crystal; space group; case; theory; remark; result
Hf4BeB7; P-6m2; -; DFT (r2SCAN); -; average volume per atom 10.2 Å^3/atom
PbMnVO5; Pbam; -; DFT (r2SCAN); -; compression modulus 121 GPa
CuGeF6; P-1; temperature: 300; Boltzmann equation in PET-MAD, on a structure that the potential relaxed and DFT didn't; -; "directionally averaged lattice contribution to the thermal conductivity at 300 K (MLFF + BTE) 4.34 W/mK; phonon thermal conductivity in the direction of highest conductivity at 300 K from Boltzmann transport calculations with an ML potential 6.03 W/mK; min. principal κL (300 K, BTE, MLIP) 2.13 W/mK; ratio of κL along the most conductive direction to that along the least conductive at 300 K (Boltzmann transport, ML interatomic potential) 2.84; average isotopically pure lattice thermal conductivity at 300 K (BTE, machine-learning potential) 4.36 W/mK; phonon ⟨Γ/ω⟩ at 300 K (MLIP, BTE) 2.98 %"
LiGaS2; Pna21; -; DFT (r2SCAN); -; "shear modulus μ 24 GPa; Young's modulus of elasticity 62 GPa"
SrCaAuBi; P4/nmm; -; r²SCANh; -; average volume per atom 29.4 Å^3/atom
SrSe3; P-421m; -; r²SCAN+rVV10; -; calculated band-gap energy 1.38 eV
Li2Sr3Ge3(112); Cmcm; -; r²SCAN+rVV10; -; surface energy per unit area 0.81 J m-2
Li4PdGeTe; R3m; -; DFT (r2SCAN); the magnetic order is undecided; net magnetic moment μ 0.07 μB per atom
Lu2Ge2O7; C2/m; -; r²SCANh, of the electrons alone, at long wavelengths; -; "double refraction 0.038; optical index n 1.790"
Mg2Ir3Sb; P-3m1; (10-10) surface; DFT (r2SCAN); -; electron work function 4.14 eV
CoFe3Al8N12; P3m1; wavelength: 555, thickness: 200; r²SCAN, from the optical spectrum; -; plasma frequency of the Drude term 0.79 eV
HfPdAu; I4mm; -; DFT (r2SCAN); -; net magnetic moment μ 0.00 μB per atom